Simulation summary

K$_{2}$CuIrH$_{6}$ in P$\bar{3}$m1; HSE06 hybrid DFT; volume: 14.2 Å³/atom
CrCu$_{5}$ in Cmmm; r2SCAN meta-GGA; magnetic moment: 0.00 μB/atom